formula  space group  method  remark  formation energy [eV per atom]
Sc-Pt-Sn compound Sc5Pt4Sn  P4/mmm  HSE06 hybrid DFT  doubtful: it includes the strain energy of another functional's geometry  -1.2